Computed values

| Crystal | Method | Remark | ΔE_rxn (species adsorbed separately) [eV] |
|---|---|---|---|
| reaction NiCp(NO)* + H* → Ni(NO)* + CpH* on Ni(111) | RPBE//rev-vdW-DF2 | this method puts whole depositions too far uphill; a ligand is bound by another atom than usual | 0.97 |
| reaction Si₃H₈(a) + Cl(a) → SiH₃SiH₂SiH₂(a) + HCl(a) on Ni/Si-terminated (010) NiSi (axis setting b < a < c) | RPBE//rev-vdW-DF2 | not checked against measurements; an adsorbate has partly split | 0.60 |